With r2SCAN, we obtain for HfZrPd2Ge2 (Pmn2_1, #31) an average nearest-neighbor distance around Hf (CN = 15) of 3.095 Å.